Calculated properties

additional magnesium atom in the amorphous WO3 matrix, defect charge +2, energetically preferred site of each cell, arithmetic mean over cells / DFT (r2SCAN) (remark: a learned potential made the glass) / Bader charge of Mg 1.79 e / net spin moment 0.0 μB
hafnium(IV) carbide (HfC) [Fm-3m], Mg_i migration / DFT (r2SCAN) / Bader charge of Mg (in the lowest state) 1.54 e / magnetic moment of Mg (in the lowest state) 0 μB / relaxation volume (in the lowest state) 18.1 Å³ / shortest Mg-C distance (in the lowest state) 2.05 Å / shortest Mg-Hf distance (in the lowest state) 2.33 Å
quartz (silicon(IV) oxide) [P3221], Mg_Si–B_Si center, charge -1, atom: Mg with 4 O at 1.83 to 2.03 Å, part of the defect / DFT (r2SCAN) / Bader charge of Mg (ground state) 1.67 e
RuTi [Pm-3m], vacancy-assisted Mg migration, occupying the Ru lattice site, associated with a missing Ru atom / DFT (r2SCAN) / Bader charge of Mg (at the transition state) 1.48 e / magnetic moment of Mg (at the transition state) 0 μB / relaxation volume (at the transition state) 6.6 Å³ / shortest Mg-Ti distance (at the transition state) 2.70 Å / shortest Mg-Ru distance (at the transition state) 2.98 Å
NbB2 [P6/mmm], Mg on Nb's site / DFT (r2SCAN) / Bader charge of Mg 1.70 e / magnetic moment of Mg 0 μB / relaxation volume -0.6 Å³ / shortest Mg-B distance 2.43 Å / shortest Mg-Nb distance 3.10 Å
platinum dialuminide (PtAl2) [Fm-3m], Mg_Pt / DFT (r2SCAN) / Bader charge of Mg 1.29 e / magnetic moment of Mg 0 μB / relaxation volume 12.2 Å³ / shortest Mg-Al distance 2.77 Å
bare MgO(100), surface Mg atom (bonded to 5 O, and to N of the adsorbate; 0.1 Å above the adsorbate-free surface's top heavy atom; Mg-O 2.03 to 2.31 Å, Mg-adsorbate N 2.45 Å) beside intact adsorbed W(NtBu)2(NMe2)2, coverage 0.57 per nm² / r2SCAN on r2SCAN+rVV10 geometries / Bader charge of Mg (ground state) 1.68 e / Bader charge of Mg (with the core hole, counting its charge) 2.25 e
additional magnesium atom in the amorphous NbN matrix, inserted into the largest voids, then relaxed, average over sites / DFT (r2SCAN) (remark: a learned potential made the glass) / Bader charge of Mg (at rest) 1.68 e / Bader volume of Mg (at rest) 4.7 Å³ / magnetic moment of Mg (at rest) 0 μB / distance from Mg to its nearest atom (at rest) 2.06 Å
additional magnesium atom in the amorphous Pd80Si20 matrix, inserted into the largest voids, then relaxed, average over sites / DFT (r2SCAN) (remark: a learned potential made the glass) / Bader charge of Mg (at the easiest hop's saddle) 1.60 e / Bader volume of Mg (at the easiest hop's saddle) 5.4 Å³ / magnetic moment of Mg (at the easiest hop's saddle) 0 μB / distance from Mg to its nearest atom (at the easiest hop's saddle) 2.49 Å